DFT results

a free-standing (010) film of 6 cation layers cut from non-polar orthorhombic (Pbcn) Hf0.5Zr0.5O2, indexed on a 4.9 × 5.7 × 5.2 Å cell, Hf and Zr in alternate planes, with 1 H2O taken up on each face per 26 Å² cell | one-shot HSE06 on r2SCAN+rVV10 orbitals and geometries (remark: not checked against measurements; it may have no barrier to the lower form; sensitive to the arrangement of H; only metastable; the k-mesh can miss a band edge) | bulk-based electron affinity of the surface with the higher vacuum level 1.88 eV | electron affinity χ of the lower-E_vac face, referenced to the bulk conduction band minimum 1.35 eV
unsupported (101) nanosheet comprising 8 cationic layers of orthorhombic Pca21-HfO₂, top and bottom surfaces each with 3 adsorbed HF per 36 Å² cell, polar direction c | one-shot HSE06 on r2SCAN+rVV10 orbitals and geometries (remark: not checked against measurements; it may have no barrier to the lower form; sensitive to the arrangement of H; only metastable; the k-mesh can miss a band edge) | bulk-referenced electron affinity (positive polarization face) 0.51 eV
a free-standing (100) film of 6 cation layers cut from α-PbO2-type (Pbcn) GeO2, indexed on a 4.3 × 5.3 × 4.8 Å cell, with 1 HF taken up on each face per 25 Å² cell | one-shot HSE06 on r2SCAN+rVV10 orbitals and geometries (remark: not checked against measurements; sensitive to the arrangement of H; the k-mesh can miss a band edge) | mean electron affinity χ of the two faces, referenced to the bulk conduction band minimum 6.00 eV
unsupported (011) nanosheet comprising 4 cationic layers of orthorhombic Pca21-ZrO₂, polar axis along c, 3 H₂O adsorbed on each surface and 1 H⁺ transferred from the positive to the negative surface per 38 Å² cell | HSE06 on r2SCAN+rVV10 geometries (remark: not checked against measurements; some molecules are loosely bound and turn easily; sensitive to the arrangement of H; the k-mesh can miss a band edge) | electron affinity of the positive polar surface 1.16 eV